DFT results

At the PBE level, CrTiOCl$_{7}$ (space group No. 44) shows a largest atom-resolved magnetic moment of 1.64 μ_B, a magnetisation μ$_{0M}$ of 0.03 T and an energy change from FM to the most stable non-FM ordering of 0.0 meV per magnetic atom. At the r²SCAN+U+rVV10 level, VReBr$_{6}$ (space group No. 84) shows a largest atom-resolved magnetic moment of 2.38 μ_B, a magnetisation μ$_{0M}$ of 0.00 T and an energy change from FM to the most stable non-FM ordering of -200 meV per magnetic atom. At the r2SCAN level, CsFeSnS$_{3}$ (space group No. 42) shows a largest atom-resolved magnetic moment of 3.34 μ_B, a magnetisation μ$_{0M}$ of 0.00 T and an energy change from FM to the most stable non-FM ordering of -417 meV per magnetic atom. According to r²SCAN+U, V$_{2}$WCl$_{7}$ (space group No. 8) has a largest atom-resolved magnetic moment of 2.45 μ_B, a magnetisation μ$_{0M}$ of 0.00 T and an energy change from FM to the most stable non-FM ordering of -33 meV per magnetic atom. According to r2SCAN, La$_{3}$Al (space group No. 223) has a largest atom-resolved magnetic moment of 0.19 μ_B, a magnetisation μ$_{0M}$ of 0.10 T, an absolute DOS spin polarization at E$_{F}$ of 2 % and an energy change from FM to the most stable non-FM ordering of 6.9 meV per magnetic atom. According to r²SCAN+U+rVV10, Ca$_{2}$Mn$_{2}$AsCl$_{5}$ (space group No. 115) has a largest atom-resolved magnetic moment of 4.27 μ_B, a magnetisation μ$_{0M}$ of 0.00 T, an absolute DOS spin polarization at E$_{F}$ of 0.0 % and an energy change from FM to the most stable non-FM ordering of -46 meV per magnetic atom. At the r2SCAN level, K$_{3}$NiS$_{3}$ (space group No. 12) shows a largest atom-resolved magnetic moment of 1.46 μ_B, a magnetisation μ$_{0M}$ of 0.00 T and an energy change from FM to the most stable non-FM ordering of -83 meV per magnetic atom. According to r2SCAN, ZnFe$_{2}$ReO$_{6}$ (space group No. 146) has a largest atom-resolved magnetic moment of 3.71 μ_B, a magnetisation μ$_{0M}$ of 0.00 T and an energy change from FM to the most stable non-FM ordering of -27 meV per magnetic atom. According to r²SCAN+U, InCrF6 (space group Imma) has a largest atom-resolved magnetic moment of 2.41 μ_B, a magnetisation μ$_{0M}$ of 0.00 T and an energy change from FM to the most stable non-FM ordering of -5 meV per magnetic atom. At the r²SCAN+rVV10 level, Hf$_{2}$TiNbTe$_{2}$ (space group No. 99) (remark: the magnetic order is undecided) shows a largest atom-resolved magnetic moment of 0.57 μ_B, a magnetisation μ$_{0M}$ of 0.11 T, an absolute DOS spin polarization at E$_{F}$ of 23 % and an energy change from FM to the most stable non-FM ordering of 3 meV per magnetic atom. According to r²SCAN+U, BaFe$_{3}$(PO$_{4}$)$_{3}$ (space group No. 74) (remark: the magnetic order is undecided) has a largest atom-resolved magnetic moment of 4.05 μ_B, a magnetisation μ$_{0M}$ of 0.00 T and an energy change from FM to the most stable non-FM ordering of -21 meV per magnetic atom. According to r²SCAN+U, BaCrSiO$_{4}$ (space group No. 31) (remark: the magnetic order is undecided) has a largest atom-resolved magnetic moment of 3.10 μ_B, a magnetisation μ$_{0M}$ of 0.43 T and an energy change from FM to the most stable non-FM ordering of -0.2 meV per magnetic atom.